Computed values

S_O near the a-HfO2/monolayer WS2 interface, 0.7 Å deep in the a-HfO2 layer measured from interface 1, bonded to 2 Hf
functional: HSE06+D3(BJ)
remark: one site in one model; not converged with the cell's size; this method missed its lab check
trap level Et(+2/0) measured from EV of the WS2 monolayer: 0.76 eV
(+2/0) charge transition level relative to the monolayer WS2 CBM, measured downward: 1.31 eV
(+2/0) charge transition level above the a-HfO2 VBM: 2.02 eV
energy from the +2/0 transition level up to the amorphous HfO2 CBM: 3.53 eV